Simulation summary

At the BLYP level, orthorhombic RhScSi3 in Cmmm, no. 65 shows a density of states within about 0.4 eV of the Fermi energy of 0.446 states/eV per atom.